Calculated properties

compound  symmetry  case  method  remark  result  lab value
Pr3InN  Pm-3m  -  RPBE  -  electronic density of states near the Fermi level (within about 0.2 eV) 4.031 states/eV per atom; near-EF spin polarization 89.16 %; highest spin moment of any atom 2.573 μB  -
orthorhombic tridymite (SiO2)  C222_1  -  PET-OMAD-S (machine-learned potential)  -  wavenumber of the lowest-lying optical phonon at the Brillouin zone centre (negative if imaginary) 43.23 1/cm  -
ordered W0.5Mo0.5Se1.5Te0.5  P3m1  -4.5% strain along the [1-100] axis, no transverse cell relaxation  HSE06@PBE  -  theoretical smallest direct gap 1.457 eV  -
MnSnO3  R3c  -  PET-OMat-S (machine-learned potential)  -  wavenumber of the lowest-lying optical phonon at the Brillouin zone centre (negative if imaginary) 139.7 1/cm  -
Co5AgCu2  Pm  ε_biax = +1.6% in the (100) plane, all other strains zero  MACE-MPA-0 (machine-learned potential)  -  ΔE vs. the undeformed cell 6.582 meV/atom; average of the two in-plane principal stresses (tension taken as positive) 5.196 GPa  -
otavite (CdCO3)  -  -  PBE  -  hole effective mass mh* harmonically averaged over directions 1.804 m0  -
CoNbS4  -  sheet, +1.5% uniaxial strain along a shortest lattice vector  r²SCAN  -  theoretical bandgap energy 0.3 eV  -
CaTiAsI  Pmm2  -  PBEsol  -  volume per atom 31 Å³ per atom  -
ZnSiO3  R3c  -  PBE  -  heat of formation -2.0 eV atom⁻¹  ZnSiO3 (phase not stated): formation enthalpy -1232 kJ/mol (298 K)
Mn3GaN  Pm-3m  NSP calculation  LDA  -  electronic density of states near the Fermi level (within about 0.4 eV) 1.374 states/eV per atom  -
alpha-Sc  -  under 6 GPa  PW91  -  electronic density of states near the Fermi level (within about 0.2 eV) 1.750 states/eV per atom; ⟨vF⟩ 2.723 10⁵ m/s  -
CrPSe4  -  freestanding sheet  PBEsol  -  electron affinity (EA) 5.1 eV  -
Ba2SnTiO6  P4/mmm  (110) in-plane biaxial strain of +1%  r²SCAN  -  theoretical smallest direct gap 2.388 eV  -
In4Al2B2Sb3As5  C2  -  HSE06  -  theoretical smallest direct gap 0.564 eV  -
Pd3Nb2S8  Pbam  -  PBE  -  heat of formation -0.7 eV atom⁻¹  -
Co2NiSi6  Immm  -  LDA  -  heat of formation -0.6 eV atom⁻¹  -
TaWSe4  -  freestanding sheet  r²SCAN  -  vacuum work function 5.6 eV  -
Mg2ZrSiO6  Pmm2  at the lattice parameters of Mg2ZrTiO6  HSEsol  -  theoretical bandgap energy 4.1 eV  -
Si2CGe  R3m  -  PBE  -  heat of formation 0.4 eV atom⁻¹  -
Ag3Cu3Sn2  Pm  -  PET-OMat-S (machine-learned potential)  -  volume per atom 17 Å³ per atom  -
FeCoPtNi5  P4/mmm  uniaxial [110] strain of -1.2%  PBE  -  cell parameter a 3.580 angstrom; c lattice constant 7.248 angstrom; ρ 10.78 g/cm3; mean nearest-neighbour distance 2.505 angstrom; minimum distance from Ni to its nearest neighbors 2.501 angstrom; longest Ni bond length in the first coordination shell 2.594 angstrom  -
6H-GeC  -  initially P63mc, polymorph 2  PBE0@PBE  -  theoretical bandgap energy 3.5 eV  -
Ru2PtNi  P4mm  ε_biax = +2.4% in the (001) plane, all other strains zero  PBE  -  mean nearest-neighbour distance 2.657 angstrom; minimum distance from Ni to its nearest neighbors 2.661 angstrom; longest Ni bond length in the first coordination shell 2.761 angstrom  -
TaSi2C3  P3m1  +1% biaxial strain in the (0001) plane  PBEsol  -  electronic density of states near the Fermi level (within about 0.2 eV) 0.380 states/eV per atom; ΔE vs. the undeformed cell 3.354 meV/atom; average of the two in-plane principal stresses (tension taken as positive) 4.715 GPa  -
Pt3PdSi4  Pm  (001) in-plane biaxial strain of -1.6%  PET-OMat-S (machine-learned potential)  -  ΔE vs. the undeformed cell 6.667 meV/atom; average of the two in-plane principal stresses (tension taken as positive) -4.208 GPa  -
Ge2Sc2Se2Te3  Cm  -  MACE-MPA-0 (machine-learned potential)  without LO-TO splitting  highest phonon wavenumber at q = 0 (without LO–TO splitting) 209 1/cm  -
Ga2AlP2As  P3m1  -  optB88-vdW  -  theoretical bandgap energy 1.4 eV  -
ordered Cd0.5Zn0.5S  R3m  -  PBEsol  -  theoretical smallest direct gap 1.247 eV  -
LiCoOSe  R3m  under 1.5 GPa  PBE+U  doubtful  hole effective mass mh* harmonically averaged over directions 3.493 m0  -
GeTiCSn  Pmm2  -  PET-OMAD-S (machine-learned potential)  -  volume per atom 19 Å³ per atom  -
In2Te5  I4/m  -  PBEsol  doubtful  ε(0) 24  -
6H-SiC  -  sheared by +5.4% between the [11-20] and [0001] axes  PBE  -  hole effective mass mh* harmonically averaged over directions 0.584 m0; ΔE vs. the undeformed cell 15.28 meV/atom; σ_shear 8.602 GPa  unstrained SiC (6H, P63mc): hole mass 1 m_e